With ωB97M-V/C-PCM//B3LYP-D4, we obtain for the aqueous cleavage of the Zn-O bond of Zn(OH)(H2O)2-OZn(OH)(H2O)2 (a cluster model of an oxide of In, Ga, Zn or Sn, such as IGZO or ITO) by HCl (3 further explicit waters, etchant at 1 mol/L, its parts already together, a path on which the metal first binds the new group) (remark: this method missed its lab check; the change with temperature is unreliable; the metal has fewer neighbors than in many solids, so may react far more easily than its film; the metal may hold too few waters; ωB97M-V's barriers on metals are below measured ones; forms with a further bridge, which can be much lower, were left out) a log10 of the per-bond transition state theory rate in s⁻¹ at 80 °C with 1 M preformed etchant complex of 6.4. With DLPNO-CCSD(T)/CBS//B3LYP-D4 plus ωB97M-V/SMD solvation, we obtain for OH⁻-mediated Al–N bond scission in the AlN model cluster AlCl2(H2O)-NH2 in water (3 further explicit waters, etchant at 1 mol/L, hydrolysis) (remark: this method missed its lab check; the change with temperature is unreliable; the metal has fewer neighbors than in many solids, so may react far more easily than its film; the metal may hold too few waters; ωB97M-V's barriers on metals are below measured ones) a log₁₀(k<sub>TST</sub>/s⁻¹) per bond (80 °C, [etchant] = 1 M) of 8.9. Calculations on the aqueous oxidation of the Si-Si bond of SiH(NH2)2-SiH3 (a cluster model of silicon-rich nitride) by H2O2 (stepwise oxidation mechanism, 3 additional explicit waters, etchant concentration 1 mol/L) with ωB97M-V/C-PCM//B3LYP-D4 (remark: this method missed its lab check; the change with temperature is unreliable; rough, as its top isn't a saddle) yield a log₁₀(k<sub>TST</sub>/s⁻¹) per bond (80 °C, [etchant] = 1 M) of 1.8. With r2SCAN-D4/SMD//B3LYP-D4, we obtain for the cleavage of the Hf-O bond in Hf(OSiH<sub>3</sub>)<sub>2</sub>(OH)-OSiH<sub>3</sub> (a model cluster for Hf silicate) by aqueous HF (explicit solvation by 3 further H2O, 1 mol dm⁻³ etchant, mechanism in which the metal first coordinates the new ligand) (remark: this method missed its lab check; the change with temperature is unreliable; the metal has fewer neighbors than in many solids, so may react far more easily than its film; the metal may hold too few waters; ωB97M-V's barriers on metals are below measured ones; forms with a further bridge, which can be much lower, were left out) a log₁₀(k<sub>TST</sub>/s⁻¹) per bond (80 °C, [etchant] = 1 M) of 3.8. With PBE0-D3(BJ)/SMD//B3LYP-D4, we obtain for the aqueous cleavage of the Ti-N bond of Ti(OOH)(OH)2-NHTi(OH)3 (a cluster model of titanium nitride in peroxide) by HF (explicit solvation by 3 further H2O, 1 mol dm⁻³ etchant, mechanism in which the metal first coordinates the new ligand) (remark: this method missed its lab check; the change with temperature is unreliable; the metal has fewer neighbors than in many solids, so may react far more easily than its film; the metal may hold too few waters; ωB97M-V's barriers on metals are below measured ones; forms with a further bridge, which can be much lower, were left out) a log₁₀(k<sub>TST</sub>/s⁻¹) per bond (80 °C, [etchant] = 1 M) of 9.2. With PBE0-D3(BJ)/SMD//B3LYP-D4, we obtain for the aqueous cleavage of the Si-O bond of Si(NH2)3-OSiH3 (a cluster model of silicon oxynitride) by HF with H3PO4 (3 further explicit waters, etchant at 1 mol/L, its parts already together, associative path) (remark: this method missed its lab check; the change with temperature is unreliable; probably overstates the barrier, as another protonated group would leave first; a deeper minimum may come first, from which it would be higher) a log10 of the per-bond transition state theory rate in s⁻¹ at 80 °C with 1 M preformed etchant complex of -1.4 and a log10 of the per-bond transition state theory rate in s⁻¹ at 160 °C with 1 M preformed etchant complex of 1.3. Calculations on the wet-chemical oxidation of the Ge-Si bond of the SiGe model cluster GeH(SiH<sub>3</sub>)(OH)-SiH<sub>3</sub> by AcOOH with HF in water (3 extra explicit H2O, preassociated etchant at 1 mol/L, multistep oxidation) with PBE0-D3(BJ)/SMD//B3LYP-D4 (remark: this method missed its lab check; the change with temperature is unreliable; ωB97M-V's barriers for Ge and SiGe are far above those from measured etch rates) yield a log10 of the per-bond transition state theory rate in s⁻¹ at 80 °C with 1 M preformed etchant complex of 1.4. Calculations on Ge cluster model Ge(GeH<sub>3</sub>)<sub>2</sub>(OH)-GeH<sub>3</sub> undergoing Ge-Ge oxidation by ClO⁻ in water (one-step oxidation pathway at c<sub>etchant</sub> = 1 M, model with 3 additional explicit H₂O) with PBE0-D3(BJ)/SMD//B3LYP-D4 (remark: this method missed its lab check; the change with temperature is unreliable; only the oxidant's O transfer was searched, and its Cl transfer may be much faster; ωB97M-V's barriers for Ge and SiGe are far above those from measured etch rates) yield a log₁₀(k<sub>TST</sub>/s⁻¹) per bond (80 °C, [etchant] = 1 M) of -0.8. Calculations on silicon–silicon bond cleavage of Si(OH)<sub>3</sub>–Si(OH)<sub>3</sub> by F⁻ in water, modelling silicon (3 additional explicit water molecules, 1 M etchant, associative mechanism) with LC-ωPBE-D3(BJ)/SMD//B3LYP-D4 (remark: this method missed its lab check; the change with temperature is unreliable) yield a log₁₀(k<sub>TST</sub>/s⁻¹) per bond (80 °C, [etchant] = 1 M) of -2.7. With PBE0-D3(BJ)/SMD//B3LYP-D4, we obtain for aqueous-phase rupture of the Ge–Si linkage in GeH(SiH<sub>3</sub>)<sub>2</sub>-SiH<sub>3</sub>, a cluster mimicking SiGe, by OH⁻ in the presence of N(CH<sub>3</sub>)<sub>4</sub>⁺ (direct mechanism with no adduct intermediate, 3 additional explicit waters, preformed etchant complex at 1 mol/L) (remark: this method missed its lab check; the change with temperature is unreliable; ωB97M-V's barriers for Ge and SiGe are far above those from measured etch rates) a log10 of the per-bond transition state theory rate in s⁻¹ at 80 °C with 1 M preformed etchant complex of -5.8. Calculations on the aqueous oxidation of the Si-P bond of SiH2(OH)-PH2 (a cluster model of phosphorus-doped silicon) by H2O2 with NH3 (3 further explicit waters, etchant at 1 mol/L, its parts already together, multistep oxidation) with ωB97M-V/C-PCM//B3LYP-D4 (remark: this method missed its lab check; the change with temperature is unreliable) yield a log10 of the per-bond transition state theory rate in s⁻¹ at 80 °C with 1 M preformed etchant complex of 3.0. With ωB97M-V/C-PCM//B3LYP-D4, we obtain for hydrolytic Si–O bond scission by water alone in aqueous SiF<sub>3</sub>-OHf(OH)<sub>3</sub> (a molecular model of hafnium silicate) (pure water, 3 explicit water molecules added, via the associative pathway) (remark: this method missed its lab check; the change with temperature is unreliable; the metal has fewer neighbors than in many solids, so may react far more easily than its film; the metal may hold too few waters; forms with a further bridge, which can be much lower, were left out) a lg(k/s⁻¹) per bond from Eyring theory in pure H2O at 80 °C of 5.1 and a lg(k/s⁻¹) per bond from Eyring theory in pure H2O at 160 °C of 6.3. With PBE0-D3(BJ)/SMD//B3LYP-D4, we obtain for Ge-Ge bond cleavage by F⁻ in the germanium cluster model Ge(GeH<sub>3</sub>)(OH)F-GeH<sub>3</sub> in water (3 additional explicit water molecules, 1 M etchant, associative mechanism) (remark: this method missed its lab check; the change with temperature is unreliable; ωB97M-V's barriers for Ge and SiGe are far above those from measured etch rates) a log₁₀(k<sub>TST</sub>/s⁻¹) per bond (80 °C, [etchant] = 1 M) of -8.4. With LC-ωPBE-D3(BJ)/SMD//B3LYP-D4, we obtain for aqueous-phase Si–N bond scission in the SiCN cluster model Si(CH<sub>3</sub>)(OH)<sub>2</sub>-NHSiH<sub>3</sub> by HF in the presence of H<sub>3</sub>PO<sub>4</sub> (associative reaction path, 1 M etchant as a preformed complex, 3 added explicit waters) (remark: this method missed its lab check; the change with temperature is unreliable; ωB97M-V's Si-N barriers are far below those from measured etch rates) a log10 of the per-bond transition state theory rate in s⁻¹ at 80 °C with 1 M preformed etchant complex of 5.9 and a log10 of the per-bond transition state theory rate in s⁻¹ at 160 °C with 1 M preformed etchant complex of 5.1. Calculations on the aqueous cleavage of the Ga-O bond of [Ga(OH)3-OSi(OH)3]⁻ (a cluster model of a silicate of Ga) by OH⁻ (3 further explicit waters, etchant at 1 mol/L, hydrolysis) with ωB97M-V/C-PCM//B3LYP-D4 (remark: this method missed its lab check; the change with temperature is unreliable; continuum solvation is poor at so high a charge; the metal has fewer neighbors than in many solids, so may react far more easily than its film; the metal may hold too few waters; ωB97M-V's barriers on metals are below measured ones; forms with a further bridge, which can be much lower, were left out) yield a log₁₀(k<sub>TST</sub>/s⁻¹) per bond (80 °C, [etchant] = 1 M) of 7.2. With r2SCAN-D4/SMD//B3LYP-D4, we obtain for acid hydrolysis of the Si–O bond in the low-k organosilicate cluster model Si(CH<sub>3</sub>)F<sub>2</sub>-OSiH<sub>3</sub> by aqueous H<sub>3</sub>O⁺ (3 additional explicit water molecules, 1 M etchant, associative mechanism) (remark: this method missed its lab check; the change with temperature is unreliable; probably too high, as the hydronium must stay beside the bond) a log₁₀(k<sub>TST</sub>/s⁻¹) per bond (80 °C, [etchant] = 1 M) of -2.1 and a log₁₀(k<sub>TST</sub>/s⁻¹) per bond (160 °C, [etchant] = 1 M) of -1.3. With ωB97M-V/SMD//B3LYP-D4, we obtain for H<sub>3</sub>O⁺-mediated In–Sb bond hydrolysis in In(OH)<sub>2</sub>(H<sub>2</sub>O)–SbH<sub>2</sub> (InSb cluster model) in aqueous solution (3 more waters included explicitly, 1 mol dm⁻³ etchant, proceeds by hydrolysis) (remark: this method missed its lab check; the metal has fewer neighbors than in many solids, so may react far more easily than its film; the metal may hold too few waters; ωB97M-V's barriers on metals are below measured ones) a log₁₀(k<sub>TST</sub>/s⁻¹) per bond (25 °C, [etchant] = 1 M) of -10.6. Calculations on H<sub>3</sub>O⁺-mediated Zn–Te bond hydrolysis in Zn(OH)(H<sub>2</sub>O)<sub>2</sub>–TeH (ZnTe cluster model) in aqueous solution (3 more waters included explicitly, 1 mol dm⁻³ etchant, proceeds by hydrolysis) with LC-ωPBE-D3(BJ)/SMD//B3LYP-D4 (remark: this method missed its lab check; the change with temperature is unreliable; the metal has fewer neighbors than in many solids, so may react far more easily than its film; the metal may hold too few waters; ωB97M-V's barriers on metals are below measured ones) yield a log₁₀(k<sub>TST</sub>/s⁻¹) per bond (80 °C, [etchant] = 1 M) of 6.4 and a log₁₀(k<sub>TST</sub>/s⁻¹) per bond (160 °C, [etchant] = 1 M) of 7.8. Calculations on the aqueous SiF<sub>3</sub>-Ge(SiH<sub>3</sub>)<sub>3</sub> + OH⁻ reaction (Si–Ge cleavage, SiGe cluster model) (3 additional explicit water molecules, 1 M etchant, associative mechanism) with r2SCAN-D4/SMD//B3LYP-D4 (remark: this method missed its lab check; the change with temperature is unreliable; rough, as its top isn't a saddle; ωB97M-V's barriers for Ge and SiGe are far above those from measured etch rates) yield a log₁₀(k<sub>TST</sub>/s⁻¹) per bond (80 °C, [etchant] = 1 M) of 6.4. With PBE0-D3(BJ)/SMD//B3LYP-D4, we obtain for the aqueous cleavage of the Al-O bond of Al(OH)2(H2O)-OSi(OH)3 (a cluster model of a silicate of Al) by HF with H3O⁺ (3 further explicit waters, etchant at 1 mol/L, its parts already together, a path on which the metal first binds the new group) (remark: this method missed its lab check; the metal has fewer neighbors than in many solids, so may react far more easily than its film; the metal may hold too few waters; ωB97M-V's barriers on metals are below measured ones; forms with a further bridge, which can be much lower, were left out) a log10 of the per-bond transition state theory rate in s⁻¹ at 25 °C with 1 M preformed etchant complex of 2.1. Calculations on neutral aqueous hydrolysis of Si(OSiH<sub>3</sub>)F<sub>2</sub>–OSiH<sub>3</sub> (a cluster mimicking SiO<sub>2</sub>) at the Si–O bond (pure water, 4 explicit water molecules added, via the associative pathway) with ωB97M-V/C-PCM//B3LYP-D4 (remark: this method missed its lab check; the change with temperature is unreliable) yield a lg(k/s⁻¹) per bond from Eyring theory in pure H2O at 80 °C of 3.0 and a lg(k/s⁻¹) per bond from Eyring theory in pure H2O at 160 °C of 2.8. Calculations on the reaction in water in which H<sub>2</sub>O<sub>2</sub> oxidizes the Si–C bond of Si(OH)<sub>2</sub>F-CH<sub>3</sub> (a molecular model of an organosilicate low-k material) (stepwise oxidation mechanism, 3 additional explicit waters, etchant concentration 1 mol/L) with LC-ωPBE-D3(BJ)/SMD//B3LYP-D4 (remark: this method missed its lab check; the change with temperature is unreliable) yield a log₁₀(k<sub>TST</sub>/s⁻¹) per bond (80 °C, [etchant] = 1 M) of -15.8. With r2SCAN-D4/SMD//B3LYP-D4, we obtain for the SiON wet-etch step in which H<sub>3</sub>PO<sub>4</sub> and H<sub>3</sub>O⁺ jointly cleave the Si-O bond of the model cluster Si(NH<sub>2</sub>)(OH)<sub>2</sub>-OSiH<sub>3</sub> in water (associative reaction path, 1 M etchant as a preformed complex, 3 added explicit waters) (remark: this method missed its lab check; the change with temperature is unreliable; B3LYP-D4 and ωB97M-V disagree, so the saddle may be misplaced) a log10 of the per-bond transition state theory rate in s⁻¹ at 80 °C with 1 M preformed etchant complex of 5.0 and a log10 of the per-bond transition state theory rate in s⁻¹ at 160 °C with 1 M preformed etchant complex of 5.3. With ωB97M-V/SMD//B3LYP-D4, we obtain for aqueous-phase rupture of the Al–N linkage in Al(OH)<sub>2</sub>(H<sub>2</sub>O)-NHAl(OH)<sub>2</sub>(H<sub>2</sub>O), a cluster mimicking AlN, by HF<sub>2</sub>⁻ in the presence of NH<sub>4</sub>⁺ (pathway with the new ligand coordinating to the metal first, 3 additional explicit waters, preformed etchant complex at 1 mol/L) (remark: this method missed its lab check; the change with temperature is unreliable; the metal has fewer neighbors than in many solids, so may react far more easily than its film; the metal may hold too few waters; ωB97M-V's barriers on metals are below measured ones; forms with a further bridge, which can be much lower, were left out) a log10 of the per-bond transition state theory rate in s⁻¹ at 80 °C with 1 M preformed etchant complex of 6.3.